Calculations on a surface Ta atom (bonded to 10 Ta, and to O of the adsorbate; 0.1 Å above the adsorbate-free surface's top heavy atom; Ta-Ta 2.85 to 3.39 Å, Ta-adsorbate O 2.09 Å) beside intact adsorbed hexafluoroacetylacetone (enol) on adsorbate-free Ta (110) facet (surface coverage 0.81 nm⁻²) with r2SCAN ΔSCF on r2SCAN+rVV10 geometries (remark: its lab check passed, but had no case like this) yield an EB(Ta 4f7/2) (EF = 0, calibrated to one experimental line) of 22.51 eV, a Ta 4f7/2 relative binding energy (substrate line set to zero) of 0.95 eV, a Ta 4f7/2 initial-state shift vs. the substrate line of 1.02 eV and a final-state (screening) contribution to the Ta 4f7/2 binding energy shift from the substrate line of -0.07 eV.